We ran RPBE on Ni2CoSi6 (space group #71) ((001) in-plane biaxial strain of +1.5%, no out-of-plane cell relaxation) (remark: doubtful: it includes the strain energy of another functional's geometry) and found that its energy relative to the unstrained cell is -12.92 meV/atom.

We ran MACE-MPA-0 (machine-learned potential) on ZrTaSi2 (space group #166) (-2% isotropic strain within the (0001) plane) and found that its energy relative to the unstrained cell is 7.852 meV/atom and its mean in-plane stress, positive in tension is -3.688 GPa.

When MoWTa2C4 (space group #38) (-1.5% isotropic strain within the (010) plane) is calculated with PET-OMat-S (machine-learned potential), the energy relative to the unstrained cell is 10.78 meV/atom and the mean in-plane stress, positive in tension is -10.57 GPa.

When HfTi3O8 (space group C2/m) (+3.6% shear strain between [001] and [010]) is calculated with CHGNet 0.3.0+D3(BJ) (machine-learned potential), the energy relative to the unstrained cell is 3.954 meV/atom and the shear stress is 3.209 GPa.

When inverse perovskite SnSr3O (uniaxial strain ε = -3% along [110]) is calculated with DFT (r2SCAN), the energy relative to the unstrained cell is 7.778 meV/atom and the uniaxial stress, positive in tension is -3.034 GPa.

When ScAlSi2O7 (space group C2) (-0.75% biaxial strain in the (100) plane) is calculated with SevenNet-l3i5 (machine-learned potential), the energy relative to the unstrained cell is 0.916 meV/atom and the mean in-plane stress, positive in tension is -1.829 GPa.

When ZnTe (space group #186) (-2% isotropic strain within the (0001) plane) is calculated with Stillinger-Weber (force field), the energy relative to the unstrained cell is 6.303 meV/atom and the mean in-plane stress, positive in tension is -1.869 GPa.

We ran MACE-MPA-0 (machine-learned potential) on NbHf2ZrN4 (space group #65) (uniaxial strain ε = +2.4% along [010]) and found that its energy relative to the unstrained cell is 8.362 meV/atom and its uniaxial stress, positive in tension is 9.271 GPa.